Within r2SCAN with HSE06 band edges, a tungsten dopant on a silicon site (WSi) in Si2CN4 in Aea2 (remark: such peaks were too low in GaN) is found to have an emission peak if radiative (electron capture at charge +1) of 2.34 eV.
Within r2SCAN with HSE06 band edges, a palladium dopant on a lanthanum site (PdLa) in rhombohedral AlLaO3 in R-3c (remark: such peaks were too low in GaN) is found to have an emission peak if radiative (electron capture at charge -1) of 1.49 eV.
A beryllium dopant on a dysprosium site (BeDy) in Dy2O3 in Ia-3 (Wyckoff 8a site, 6-fold coordinated by O, mean neighbour distance 2.28 Å) was studied in r2SCAN with HSE06 band edges + a polaron self-interaction correction (remark: such peaks were too low in GaN; this method missed its lab check on levels), where its emission peak if radiative (electron capture at charge 0) equals 2.86 eV.
Within r2SCAN+rVV10 with HSE06 band edges, a bismuth dopant on a selenium site (BiSe) in antimonselite (Sb2Se3) (4c site, 3-fold coordinated by antimony, average site–Sb distance 2.87 Å) (remark: a lower state may be missing; such peaks were too low in GaN; this method missed its lab check on levels) is found to have an emission peak if radiative (hole capture at charge -1) of 0.45 eV.
Sb on Zn's site in MgZnSe2 in P-4m2 (an ordered alloy) was studied in r2SCAN+rVV10 with HSE06 band edges (remark: such peaks were too low in GaN), where its emission peak if radiative (hole capture at charge 0) equals 1.22 eV.